Q: What does r2SCAN meta-GGA give for Ca3Ru2Ge7 (space group Cmmm)?
A: The formation energy per atom is -0.42 eV per atom.